DFT results

r²SCAN gives CaBe2Ge2-type CeIr2Si2 a states at the Fermi level per eV per atom of its element (Ce 5d) of 0.44, a states at the Fermi level per eV per atom of its element (Ce 4f) of 1.53, a states at the Fermi level per eV per atom of its element (Ir 5d) of 0.24 and a states at the Fermi level per eV per atom of its element (Si 3p) of 0.23. r²SCAN predicts that Y6Pt5Au [Cmmm] has a states at the Fermi level per eV per atom of its element (Y 4d) of 0.56, a states at the Fermi level per eV per atom of its element (Pt 5d) of 0.22 and a states at the Fermi level per eV per atom of its element (Au 5d) of 0.095. r2SCAN+rVV10 predicts that SnTe3 [Cmcm] has a states at the Fermi level per eV per atom of its element (Sn 5s) of 0.20, a states at the Fermi level per eV per atom of its element (Sn 5p) of 0.16, a states at the Fermi level per eV per atom of its element (Te 5s) of 0.030 and a states at the Fermi level per eV per atom of its element (Te 5p) of 0.62. r²SCAN gives CaAg2Al [R-3m] a states at the Fermi level per eV per atom of its element (Ca 3d) of 0.33, a states at the Fermi level per eV per atom of its element (Ag 4d) of 0.054 and a states at the Fermi level per eV per atom of its element (Al 3p) of 0.72.